Cu [Fm-3m], (111) surface, 16.8 Å film by PBE+D3 => work function Φ 4.76 eV [measured: work function = 4.85 eV ((111) face)]
MgZn7S6Se2 [P3m1] by PBEsol => ΔE_f -0.84 eV atom⁻¹
BiNbLi₂O₆ [R3̄, rhombohedral] by PBE => lowest zone-centre optic mode frequency (negative when imaginary) 116.2 cm-1, mean electronic dielectric constant ε_∞ 6.966, orientationally averaged refractive index in the long-wavelength limit 2.639
ordered BeZn₀.₅Cd₁.₅Te₃ [P1, triclinic], neutral point defect Zn_Cd (site 1 of 3), 36-atom supercell, referenced to the pure elements by MACE-MPA-0 (machine-learned potential) => formation energy E_f -0.05 eV
GaBP2 [P-4m2] by r²SCAN => lattice parameter along the a axis 3.488 Å, c-axis lattice parameter 5.144 Å
ordered ZnSn₀.₅Ge₀.₅O₃ [R3, rhombohedral], neutral point defect Ge_Zn (site 1 of 2), 40-atom supercell, referenced to the pure elements by LDA (remark: doubtful: it includes the strain energy of another functional's geometry) => formation energy E_f 1.66 eV
InAlHgS₂Se₂ [C2, monoclinic], point defect Ga_Hg, 1 out of 5 by PET-OMat-S (machine-learned potential) => substitution energy E_sub -0.71 eV
ordered CoAgSi₁.₅Ge₀.₅ [Pm, monoclinic] by PET-OMat-S (machine-learned potential) => ΔE_f -0.07 eV atom⁻¹
elemental tin, slab cut parallel to the (110) plane, approximately 10 Å thick, with In on the outermost Sn sites by MS2 (remark: doubtful) => electronic density of states near the Fermi level (within about 0.2 eV) 0.426 states/eV per atom
SnTiTe₄ [Imma, orthorhombic], (110) face, t_film = 5.7 Å by PBE => electronic density of states near the Fermi level (within about 0.2 eV) 0.373 states/eV per atom
Ge2SSe, neutral S-on-Se antisite in a sheet, 36-atom cell by PBEsol => ionization potential 4.43 eV
ordered W₀.₇₅Mo₀.₂₅Si₂ [P2/m, monoclinic], point defect Al_Si (site 4 of 4), 1 out of 16 by PBE => lattice parameter along the a axis 4.568 Å, b lattice parameter 4.562 Å, c-axis lattice parameter 7.902 Å, average of the 10 shortest interatomic distances from the doping site 2.652 Å, relative change in mean atomic volume 0.664 %
Rb2Pd3Se4 [Fddd], (010) surface, 5.5 Å film by PBEsol => work function Φ 3.58 eV
Zr2CN [R-3m], (11-20) surface, 4.9 Å film by PBEsol => work function Φ 3.24 eV
ZrSSe [C2/m, monoclinic], isolated sheet, thickness 1 layer by rev-vdW-DF2 => conduction band minimum below the vacuum level 5.39 eV
MoWTaS₆ [Cm, monoclinic], neutral point defect W_S (site 5 of 6), 27-atom host supercell by rev-vdW-DF2 => electronic density of states near the Fermi level (within about 0.4 eV) 0.206 states/eV per atom